Computed values

SbSe [Imm2] was studied in r2SCAN+SOC (remark: The undoped crystal's own electrons and holes change the coefficient by 10 μV/K or more up to 10²⁰ per cm³ at 300 K, up to 10²⁰ at 600 K and up to 10²⁰ at 900 K, and the second set's often at heavier doping and lower temperature too. Those values, of which some even have their sign reversed, hang on the overlap, and on giving electrons and holes the same relaxation time. r2SCAN can close a real gap. HSE06 gives these bands a gap of 0.02 eV), where its undoped Seebeck coefficient (a, 300 K) equals 23 μV/K, its undoped Seebeck coefficient (a, 600 K) equals -32 μV/K, its undoped Seebeck coefficient (a, 900 K) equals -55 μV/K, its undoped Seebeck coefficient (b, 300 K) equals 91 μV/K, its undoped Seebeck coefficient (b, 600 K) equals 125 μV/K and its undoped Seebeck coefficient (b, 900 K) equals 152 μV/K.